Simulation summary

| formula | symmetry | case | method | density of states within about 0.2 eV of the Fermi level [states/eV per atom] |
|---|---|---|---|---|
| hexagonal CaY₃ | P6₃/mmc | - | PBEsol | 2.025 |
| Sc₅GeS₄ | - | (110)-oriented film, film thickness ~12 Å, {210}-oriented with respect to the parent cubic axes | optB88-vdW | 0.504 |